Calculated properties

| Crystal | Symmetry | Case | Functional | Remark | Result |
|---|---|---|---|---|---|
| InP | F-43m | H interstitial at the In-core 30° Shockley partial dislocation, Burgers vector 1/6⟨112⟩, line along ⟨110⟩, glide plane (111), core structure: glide set, with its core atoms paired along the line, one defect per 16.7 Å of line | HSE06 on r²SCAN geometries | the same calculation in r2SCAN missed its lab check in Si; includes the potential of a charged line, which depends on the cell | binding energy to the dislocation in charge state +1 (positive = attractive) 1.23 eV |
| CdMg3Te4 | P-43m | Ge_Te defect, ordered alloy, elemental reference states for all atomic chemical potentials | DFT-HSE06 | not checked against measurements | formation energy in the -2 charge state with the Fermi level at the valence band maximum 7.55 eV |
| AlMo3 | Pm-3n | P diffusing interstitially, highest saddle point for 3D diffusion, P coordinated by 6 Mo and 1 Al, host Mo displaced from lattice sites | DFT-r2SCAN | - | q_Bader(P) -1.30 e; P Bader volume 15.2 Å³ |
| perovskite-type CaTiO3 in which barium replaces 4 of the calcium atoms and zirconium replaces 4 of the titanium atoms in 8 formula units | - | one quasi-random structure, cell and atomic positions fully optimized | DFT-PBEsol | not checked against measurements; the perovskite cell's tilts and polarity may come from its cation order | total energy relative to the perovskite end members (0.5 CaTiO3 + 0.5 BaZrO3) 241.6 meV per formula unit |
| NbAl3 | I4/mmm | dissolved Au, rich limits set by the pure elements or spontaneous vacancies, ignoring other compounds | PBEsol on r²SCAN geometries | the same calculation in r2SCAN missed its lab check | Nb-rich equilibrium activation enthalpy of diffusion via V_Al, with its most stable site as the zero of energy 3.54 eV; equilibrium E_a for Al-vacancy-assisted diffusion from the ground-state site, Al-rich 4.15 eV |
| amorphous Ga-Zn mixed oxide with a molar Ga-to-Zn ratio of 5:1 | - | O atom (of those within 4 Å) whose 1s level changes most at an O vacancy holding two H (charge 0) | LAK ΔSCF on r²SCAN geometries | not checked against measurements; a learned potential made the glass; some sites include a lasting rearrangement of the glass | avg. ΔBE(O 1s) (8 sites, vs. mean O BE of the defect-free film) 0.09 eV; lowest O 1s core-level shift among 8 sites, relative to the mean O 1s binding energy of the defect-free film -0.63 eV; highest of 8 site-resolved oxygen 1s binding-energy shifts, with the oxygen mean in the defect-free film taken as zero 1.05 eV; site-to-site variation (1σ) in the O 1s core-level shift across 8 sites 0.57 eV |
| a-SiO2, surface OH number density = 4.1 per nm² | - | etch step (*O)2SiF2 + HF(g) → (*O)SiF3 + *OH (HF breaking the Si-O back bond), starting geometry around one Si atom: Si-F bonds of 1.58 and 1.58 Å, Si-O bonds of 1.59 and 1.61 Å, in a cell of 1.45 nm² | ωB97M-V//r²SCAN+rVV10 | r2SCAN+rVV10 missed its lab check on barriers; one patch of a glass that a learned potential made; one site of one small amorphous model; the surface is metastable, as it has a lower form | E(TS) − E(adsorbed state) 1.13 eV |
| near-interfacial oxygen vacancy in the Si4O5N2/Si(001) system | - | 1.3 Å into the Si from interface 2, total charge +1, reaction: Si-H-Si → Si-Si + H on a nearby anion | DFT-r2SCAN | one path at one site in one model; not checked against measurements | forward barrier height 1.40 eV |
| Ge dangling bond (backed by three Si) with added OH near the interface of SiO2 on relaxed Si0.75Ge0.25(001) | - | within Si0.75Ge0.25, 0.6 Å from interface no. 2 | DFT-r2SCAN | one site in one model; this method missed its lab check | O–H bond length in charge state 0 0.964 Å; ν̃_harm(O-H), charge state 0 3783 cm-1; anharmonic O–H stretching frequency, charge state 0 3611 cm-1; harmonic O–²H stretching frequency, charge state 0 2754 cm-1; anharmonic O–D stretching-mode wavenumber (q = 0) 2662 cm-1 |
| normal Si–N bond at the polar-face nitrided SiO2/4H-SiC interfaces | - | 1.6 Å into the amorphous SiO2 from interface 1, the Si face, (0001), of 4H-SiC against nitrided SiO2, total charge 0, reaction: Si-N + HF → Si-F + H-N | HISS | one path at one site in one model; may include a change elsewhere in the stack; not checked against measurements | forward barrier height 1.32 eV; barrier height for the reverse reaction 1.48 eV; reaction energy ΔE_r (E_FS − E_IS) -0.16 eV |
| 3C-CSi | F-43m | B_C–B_Si complex, 3C polytype, charge -1, C3v symmetry, local vibrational mode: the 2nd highest of 2, 2-fold degenerate, in a phonon gap | DFT-r2SCAN | its lab check passed, but had no case like this | mode frequency (harmonic) 718 cm-1; harmonic LVM frequency with the defect's B pair as ¹⁰B–¹⁰B instead of ¹¹B–¹¹B 723 cm-1 |
| an extra Tl atom in fluorosilicate glass (SiOF) with 7% F | - | charge +1, Fermi level at mid-gap, mean over cells' lowest sites | DFT-r2SCAN | not checked against measurements; the glass is a bond-switching model | incorporation energy with respect to bulk Tl -0.22 eV; solution energy (atomic Tl reference) -2.31 eV |